DFT results

Q: What does DFT-HSE06 give for tetragonal MgCu<sub>2</sub>SiTe<sub>4</sub> [I-42m, tetragonal] (remark: without LO-TO splitting)?
A: The highest optical phonon frequency at Γ is 370 1/cm.

Q: What does SOGGA11 give for orthorhombic NbPt<sub>2</sub> [Immm, orthorhombic] (+1.6% biaxial strain parallel to (001)) (remark: without LO-TO splitting)?
A: The highest optical phonon frequency at Γ is 166 1/cm.

Q: What does DFT-PBEsol give for monoclinic Zr<sub>2</sub>N<sub>2</sub>O [C2/m, monoclinic]?
A: The formation enthalpy is -2.16 eV/atom.

Task: estimate the r2SCAN+rVV10 result for Ti2Pt2Ni2InAl [P-4m2] (+1% uniaxial strain along [001], other dimensions held).
Answer: density of states N(E) averaged over approximately E<sub>F</sub> ± 0.2 eV 0.767 states/eV per atom

Task: estimate the DFT (LDA) result for tetragonal LaMg<sub>2</sub>Ag<sub>4</sub> [I4/mmm, tetragonal] (lattice fixed to that of SrMg<sub>2</sub>Ag<sub>4</sub>) (remark: doubtful).
Answer: density of states N(E) averaged over approximately E<sub>F</sub> ± 0.2 eV 0.536 states/eV per atom

Q: What does DFT-HSE06 give for tetragonal SnCd<sub>4</sub>Se<sub>5</sub> [I-4, tetragonal] ((001) in-plane biaxial strain of +3%, no out-of-plane cell relaxation)?
A: The calculated direct band gap is 2.043 eV.

Task: estimate the BLYP result for Sr2Ca2SbBiO [I4mm] (+2% uniaxial strain along [001]).
Answer: calculated electronic band gap 1.01 eV

Q: What does DFT-r2SCAN give for anti-La2O3-type Mg<sub>3</sub>N<sub>2</sub>?
A: The atomic volume is 11.4 A^3/atom.